Compound & System & Theory & Remark & Result \\
\hline
*CH$_{2}$CHCHCH$_{2}$ → *CH$_{2}$CHCHCH + *H over Ru(10$\bar{1}$5) & - & rev-vdW-DF2 & not checked against measurements & ΔE$_{r}$ (each adsorbed species calculated separately) 0.27 eV \\
bare Mo(110) & reaction Mo(CO)6 → Mo(CO)5* + CO* at a full inhibitor layer of trimethylamine (bound by NMe3 → C3H8N* + ½ H2; 3.3 per nm²), less one molecule per cell,, 1.54 nm² cell & optB88-vdW//r²SCAN+rVV10 & not checked against measurements; the inhibitors move aside, over an unknown barrier & reaction energy from the separated reactants to the adsorbed products -4.23 eV \\
*CH$_{3}$CH$_{2}$CH$_{3}$ → *CH$_{3}$CH$_{2}$CH$_{2}$ + *H over Rh(111) & - & r²SCAN+rVV10//rev-vdW-DF2 & not checked against measurements; the slab's lower magnetic state isn't used & ΔE$_{r}$ (each adsorbed species calculated separately) -0.07 eV \\
step in which adsorbed H$_{2}$O and adsorbed F react to give adsorbed HF and adsorbed OH on Ir(111) & - & optB88-vdW//rev-vdW-DF2 & not checked against measurements & ΔE$_{r}$ (each adsorbed species calculated separately) 0.34 eV \\
OH-terminated amorphous HfO$_{2}$ (6.7 OH nm⁻²) & reaction [C5H9O2]* + Hf(NMe2)4 → NMe2* + [C5H9O2]Hf(NMe2)3* (Hf(NMe2)4 = tetrakis(dimethylamido)hafnium) at a full inhibitor layer of pivalic acid (bound by tBuCOOH + OH* → C5H9O2* + H2O; 3.3 per nm²), 1.19 nm² supercell & optB88-vdW//r²SCAN+rVV10 & not checked against measurements; a chelated product may be lower; a product has no bond to the surface, and might desorb; one patch of a glass that a learned potential made & reaction energy from the separated reactants to the adsorbed products 0.04 eV \\
*AlCl$_{2}$ → *AlCl + *Cl on the Al/Sc-terminated Al$_{3}$Sc(111) facet & - & rev-vdW-DF2 & this method puts whole depositions too far uphill & ΔE$_{r}$ (each adsorbed species calculated separately) -0.07 eV \\
clean Si(001) 2×1 & reaction SiH2(g) → SiH2* (addition to dangling bonds; the Si atom bridges the two sites) at neighbouring atoms of two dimers in one row (bare Si and bare Si), 2.36 nm² surface cell & RPBE//r²SCAN+rVV10 & not checked against measurements; a state with two lone dangling bonds may have a lower, spin-polarized form; a structure isn't fully relaxed & energy of reaction, from isolated reactants to product -2.77 eV \\
reaction Ti(N(CH3)2)4* → Ti(N(CH3)2)3* + N(CH3)2* on Al-terminated γ-TiAl(110) & - & optB88-vdW//rev-vdW-DF2 & this method puts whole depositions too far uphill & ΔE$_{r}$ (each adsorbed species calculated separately) -1.21 eV \\
dissociation of Al(N(CH$_{3}$)$_{2}$)(CH$_{3}$)* into Al(CH$_{3}$)* and N(CH$_{3}$)$_{2}$* on Al-terminated Al$_{3}$Ta(110) & - & RPBE//rev-vdW-DF2 & this method puts whole depositions too far uphill & ΔE$_{r}$ (each adsorbed species calculated separately) 0.42 eV \\
α-cristobalite SiO$_{2}$(101) slab terminated by 4.9 single Si–OH groups per nm² of surface & etch step (*O)3Hf(OH) + HF(g) → (*O)3HfF + H2O(g) (HF replacing OH; Hf in place of the reacting Si atom), 1.63 nm² surface cell & HSE06-D3(BJ)//r²SCAN+rVV10 & not checked against measurements & relative energy of the separated products (separated reactants = 0) -0.48 eV; energy of the adsorbed products relative to the separated reactants -1.17 eV; desorption energy E$_{des}$ of the volatile product 0.69 eV \\
the reaction cyclo[CH(SiCl3)CHCHCHCH]* → (Cp)* + SiCl3* on Ni-terminated δ-Ni2Si(100) (axes b < a < c) & - & RPBE//rev-vdW-DF2 & not checked against measurements & ΔE$_{r}$ (each adsorbed species calculated separately) -0.35 eV \\
reaction CN* → C* + N* on Si/Ti-terminated C54-TiSi2(131) (axes a < b < c) & - & rev-vdW-DF2 & not checked against measurements; the surface itself rearranges & ΔE$_{r}$ (each adsorbed species calculated separately) -0.50 eV \\